Computed values

Compound & System & Method & Remark & H(298 K) − ΣH(free reactants, 298 K) [kJ mol⁻¹] \\
\hline
reactant complex of the gas-phase protolysis Cu(iPr-amd) + (CH3)3CNH2 → Cu((CH3)3CNH) + HiPr-amd & singlet; HiPr-amd: N,N'-diisopropylacetamidine, iPr-amd: N,N'-diisopropylacetamidinate & ωB97M-V//ωB97X-D3(BJ) & not checked against measurements & -140.9 \\
product complex of the gas-phase abstraction Ru(CH3)Cp(CO)2 + O → Ru(CH2)Cp(CO)2 + OH & S = 1 & ωB97M-V//ωB97X-D3(BJ) & not checked against measurements & -43.8 \\